r²SCAN gives Mn4Si2B (space group I4/mmm, No. 139) a density ρ of 5.07 g/cm^3, an energy relative to competing phases of 263 meV/atom, a cohesive energy of 4.20 eV per atom and a density of states at the Fermi level of 0.43 per eV per atom.
r²SCAN predicts that Zr6ZnO (space group P-1) has a density ρ of 6.67 g/cm^3, an energy relative to competing phases of 80 meV/atom, a cohesive energy of 5.57 eV per atom and a density of states at the Fermi level of 0.61 per eV per atom.
r²SCAN predicts that Mg2ZnO3 (space group Immm) has a density ρ of 4.75 g/cm^3, an energy relative to competing phases of 30 meV/atom and a cohesive energy of 4.73 eV per atom.
r2SCAN+rVV10 gives Y4O5 (space group Pbca, No. 61) a density ρ of 4.81 g/cm^3, an energy relative to competing phases of 58 meV/atom and a cohesive energy of 7.09 eV per atom.
r2SCAN+U gives GaInNi2O5 (space group Cmcm, No. 63) a density ρ of 7.02 g/cm^3 and an energy relative to competing phases of 70 meV/atom.
r2SCAN+rVV10 predicts that GeSiSe4 (space group P222_1, No. 17) has a density ρ of 4.39 g/cm^3, an energy relative to competing phases of 1 meV/atom and a cohesive energy of 3.68 eV per atom.
r²SCAN predicts that Ga2LaLi3 (space group C2/m, No. 12) has a density ρ of 4.17 g/cm^3, an energy relative to competing phases of 32 meV/atom, a cohesive energy of 2.77 eV per atom and a density of states at the Fermi level of 0.47 per eV per atom.
PBEsol gives GaV4S8 (space group F-43m) a density ρ of 4.10 g/cm^3, an energy relative to competing phases of 8 meV/atom and a density of states at the Fermi level of 0.63 per eV per atom.
r²SCAN predicts that Au5Ge3F (space group P2_1/m, No. 11) has a density ρ of 11.86 g/cm^3, an energy relative to competing phases of 67 meV/atom, a cohesive energy of 3.59 eV per atom and a density of states at the Fermi level of 0.23 per eV per atom.
r2SCAN+rVV10 predicts that AcFrPo2 (space group R-3m, No. 166) has a density ρ of 7.32 g/cm^3 and an energy relative to competing phases of -96 meV/atom.
r²SCAN predicts that SnZrGe (space group P2_1/m, No. 11) has a density ρ of 6.40 g/cm^3, an energy relative to competing phases of 100 meV/atom, a cohesive energy of 4.76 eV per atom and a density of states at the Fermi level of 0.33 per eV per atom.
r²SCAN gives InIr2Y (space group Fm-3m, No. 225) a density ρ of 13.44 g/cm^3, an energy relative to competing phases of 151 meV/atom, a cohesive energy of 5.75 eV per atom and a density of states at the Fermi level of 0.12 per eV per atom.
r2SCAN+rVV10 gives BBi (space group Cmme) a density ρ of 9.39 g/cm^3, an energy relative to competing phases of 309 meV/atom, a cohesive energy of 4.12 eV per atom and a density of states at the Fermi level of 0.30 per eV per atom.
r2SCAN+U predicts that CrGaO3 (space group C2/m, No. 12) has a density ρ of 5.33 g/cm^3.
r2SCAN+rVV10 predicts that MoSn2Te5 (space group P3, No. 143) has a density ρ of 6.72 g/cm^3, an energy relative to competing phases of 18 meV/atom, a cohesive energy of 3.43 eV per atom and a density of states at the Fermi level of 0.23 per eV per atom.
r²SCAN gives NaTiHg (space group P4/nmm) a density ρ of 6.57 g/cm^3, an energy relative to competing phases of 110 meV/atom, a cohesive energy of 2.16 eV per atom and a density of states at the Fermi level of 0.64 per eV per atom.